Compound & Space group & Case & Theory & Remark & Result \\
\hline
V8Ga2C3N3 & P-3m1 & substitutional tantalum impurity at the vanadium site (Ta_V) (next to 3 N), 12.5% Ta & PBEsol+DMFT & - & largest lasting moment of a d shell in the paramagnet 0.537 μB; largest instantaneous moment of a d shell 1.866 μB \\
Ca2SiTeSe3 & Amm2 & - & PET-OMat-S (machine-learned potential) & doubtful: the cell and its end members may not have kept one structure & energy of mixing from Ca2SiSe4 and Ca2SiTe4 in the Cmmm structure -13.55 meV/atom \\
TiNi6Ge6 & P6/mmm & (10-11) surface, 3.8 Å film & r2SCAN meta-GGA & - & net moment 0.0 μB per atom \\
Zr3In2Al & P4/mmm & - & DFT-LDA & - & density of states within about 0.4 eV of the Fermi level 0.728 states/eV per atom \\
ZrPt3Se5Te3 & P3m1 & neutral selenium monovacancy (VSe) (site 3 of 5), 36-atom cell & BEEF-vdW & - & density of states within about 0.4 eV of the Fermi level 0.381 states/eV per atom \\
Mo7Ni & Im-3m & neutral Ni vacancy, 32-atom cell, Mo-rich & r2SCAN meta-GGA & - & defect formation energy 3.1 eV \\
Sn6SiO8 & F-43m & substitutional bismuth impurity at the tin site (BiSn), 8.33% Bi & GGA-PBEsol & doubtful: the moment doesn't fit the electron count, so bands are partly filled on this k-mesh & net spin moment of the cell 0.556 μB; largest spin moment on one atom 0.054 μB \\
Sc4Rh3Cu & P4/mmm & - & r2SCAN meta-GGA & - & lattice constant a 3.182 Å; lattice constant c 13.19 Å \\
CrClBr2 & C2/m & - & HSE06 hybrid DFT & - & net moment 0.8 μB per atom \\
A15 Nb3Ir & - & substitutional lutetium impurity at the niobium site (LuNb), 1 in 24 & r2SCAN meta-GGA & - & lattice constant a 5.164 Å; mean distance from the doped site to its 14 nearest neighbours 3.033 Å; change in volume per atom 0.811 % \\
MgB2S4 & I4/m & (100) surface plane, 13.5 Å film & HSE06 hybrid DFT & - & electron affinity 3.5 eV \\
MgMnCu2S4 & I-42m & (100) surface plane, 13.3 Å film & DFT-LDA & - & net moment 0.5 μB per atom \\